Simulation summary

We ran DFT (r2SCAN) on DyRhSb (space group Pnma) and found that its elastic shear modulus is 45 GPa and its Young's modulus (Y) is 119 GPa. When RbHCl$_{2}$ (space group I4/mcm) is calculated with r2SCAN+rVV10, the elastic shear modulus is 8 GPa and the Young's modulus (Y) is 21 GPa. When CaInBr$_{3}$ (space group Cmcm) is calculated with r2SCAN+rVV10, the elastic shear modulus is 10 GPa and the Young's modulus (Y) is 27 GPa. When Sr$_{5}$Ga$_{6}$O$_{14}$ (space group P2$_{1}$/c) is calculated with DFT (r2SCAN), the elastic shear modulus is 37 GPa and the Young's modulus (Y) is 100 GPa. When AgGaP$_{2}$S$_{6}$ (space group C2) is calculated with r2SCAN+D4, the elastic shear modulus is 18 GPa and the Young's modulus (Y) is 46 GPa. We ran DFT (r2SCAN) on Sm3Pd2Ge3 (space group Cmcm) and found that its elastic shear modulus is 50 GPa and its Young's modulus (Y) is 126 GPa. We ran DFT (r2SCAN) on CsZnAlF$_{6}$ (space group Pnma) and found that its elastic shear modulus is 35 GPa and its Young's modulus (Y) is 86 GPa. When Re$_{3}$Se$_{4}$Cl (space group P$\bar{1}$) is calculated with r2SCAN+rVV10, the elastic shear modulus is 23 GPa and the Young's modulus (Y) is 56 GPa. When K$_{4}$ZnAs$_{2}$ (space group R$\bar{3}$m) is calculated with DFT (r2SCAN), the elastic shear modulus is 8 GPa and the Young's modulus (Y) is 21 GPa. In the lab, CdSe (F-43m) shows a Young's modulus of 53 GPa (film, on GaSb (211)B substrate, nanoindentation). When cadmium selenide (space group P6$_{3}$mc) is calculated with r2SCAN+rVV10, the elastic shear modulus is 14 GPa and the Young's modulus (Y) is 40 GPa. When W$_{23}$RuRh$_{48}$ (space group Pm) is calculated with DFT (r2SCAN), the elastic shear modulus is 149 GPa and the Young's modulus (Y) is 384 GPa. We ran DFT (r2SCAN) on V$_{2}$RuPt (space group Cmmm) and found that its elastic shear modulus is 122 GPa and its Young's modulus (Y) is 314 GPa. We ran DFT (r2SCAN) on sodium cyanamide (space group C2/m) and found that its elastic shear modulus is 24 GPa and its Young's modulus (Y) is 62 GPa. When Ca$_{2}$Pt$_{7}$InAs$_{3}$ (space group I$\bar{4}$m2) is calculated with DFT (r2SCAN), the elastic shear modulus is 40 GPa and the Young's modulus (Y) is 110 GPa. We ran DFT-PBEsol on SrPt$_{3}$Al$_{2}$ (space group P6/mmm) and found that its elastic shear modulus is 76 GPa and its Young's modulus (Y) is 193 GPa. We ran DFT (r2SCAN) on V$_{3}$W$_{4}$Mo$_{4}$ (space group C2/m) and found that its elastic shear modulus is 117 GPa and its Young's modulus (Y) is 308 GPa.